First-principles data

Ta3Ir2NiZnAl2 in Amm2
functional: GGA-PBEsol
remark: doubtful
electron-phonon coupling constant λ: 0.452

MgOSc3 in Pm-3m, cubic
functional: r²SCAN
electron-phonon coupling constant λ: 0.206
electrons' mean free path at 300 K: 8.085 nm

Li2PdGa in F-43m
functional: GGA-PBEsol
electron-phonon coupling constant λ: 0.405
electrons' mean free path at 300 K: 10.19 nm

Ni4SnZr in F-43m, cubic
functional: r²SCAN
electron-phonon coupling constant λ: 0.429
electrons' mean free path at 300 K: 4.386 nm

Au4LaPd in F-43m, cubic
functional: r²SCAN
electron-phonon coupling constant λ: 0.858
electrons' mean free path at 300 K: 3.249 nm

BaNbO6SrTi in F-43m, cubic, at the lattice parameters of BaSrZrNbO6
functional: r²SCAN
electron-phonon coupling constant λ: 0.319
electrons' mean free path at 300 K: 5.574 nm

LaAgCu4 in F-43m
functional: r²SCAN
electron-phonon coupling constant λ: 0.284
electrons' mean free path at 300 K: 8.114 nm

BaN3Ti2 in Immm, orthorhombic, at the lattice parameters of CaTi2N3
functional: GGA-PBEsol
electron-phonon coupling constant λ: 0.270
electrons' mean free path at 300 K: 9.640 nm

AlLaZn in Ima2, orthorhombic
functional: GGA-PBEsol
remark: doubtful
electron-phonon coupling constant λ: 0.266
electrons' mean free path at 300 K: 7.920 nm

CoNi3Si8 in Pm-3m, cubic, -2.25% strain applied along the [110] axis
functional: r²SCAN
electron-phonon coupling constant λ: 0.157
electrons' mean free path at 300 K: 30.87 nm

CSc3Si in Pm-3m, cubic
functional: GGA-PBEsol
electron-phonon coupling constant λ: 0.219
electrons' mean free path at 300 K: 7.113 nm

Mg4RbSr in F-43m, cubic, at the lattice parameters of BaSrMg4
functional: r²SCAN
electron-phonon coupling constant λ: 0.430
electrons' mean free path at 300 K: 6.718 nm

V4CN3 in Pmm2, on the lattice of Ta4CN3
functional: r²SCAN
remark: doubtful
electron-phonon coupling constant λ: 0.966
electrons' mean free path at 300 K: 0.921 nm

C2NbTa2 in C2/c, monoclinic
functional: r²SCAN
electron-phonon coupling constant λ: 0.388
electrons' mean free path at 300 K: 7.507 nm

Mo in Pm-3n
functional: GGA-PBEsol
electron-phonon coupling constant λ: 0.442
electrons' mean free path at 300 K: 5.703 nm
lab value: Mo (phase not stated): electron–phonon coupling constant 0.41 (empirical value)

Al9NbTiW in Fmm2, orthorhombic
functional: GGA-PBEsol
remark: doubtful
electron-phonon coupling constant λ: 0.082
electrons' mean free path at 300 K: 19.69 nm